We ran PBEsol on Mg2Ge4S3Se3 (Cm) (remark: without LO-TO splitting) and found that its highest zone-center phonon frequency is 282 cm⁻¹.
When InAlPSb (Pmm2) is calculated with HSE06, the volume is 27.1 Å³ per atom.
When the Hf-Pd-Ag compound Hf₄PdAg (Cmmm, No. 65) is calculated with HISS+SOC, the density of states within about 0.2 eV of the Fermi level is 0.459 states/eV per atom.
We ran r2SCAN+rVV10 on CaCd2Zn2Te5 (R3m) and found that its calculated band gap is 1.17 eV.
We ran HSE06 on the Ta-Ga-Al compound TaGa₂Al (I4/mmm, No. 139) and found that its formation energy is -0.27 eV per atom.
When YNi2Ga2C (P4/mmm) is calculated with HISS, the density of states within about 0.2 eV of the Fermi level is 0.289 states/eV per atom, the shear modulus (Hill average) is 84.81 GPa, the Young's modulus (Hill average) is 215.2 GPa, the elastic constant C11 is 270.4 GPa, the elastic constant C12 is 105.8 GPa and the elastic constant C13 is 100.4 GPa.
When tantalum silicide (TaSi) (I4₁md, No. 109) (lattice fixed to that of TaAs) is calculated with TM, the density of states within about 0.2 eV of the Fermi level is 0.873 states/eV per atom and the mean Fermi velocity is 2.343 10⁵ m/s.
We ran PBEsol on rubidium gold copper selenide (Rb₂AuCuSe₂) (C2/m, No. 12) (+2% [001] uniaxial strain, lateral dimensions fixed) and found that its energy relative to the unstrained cell is 1.808 meV/atom and its uniaxial stress, positive in tension is 0.828 GPa.